Simulation summary

compound, symmetry, theory, remark, alloy formation enthalpy from the P21/m parent compounds HfW2Sn and HfTa2Sn [meV/atom]
HfTaWSn, "Pm, no. 6", DFT-r2SCAN, doubtful: it includes the strain energy of another functional's geometry, -40.05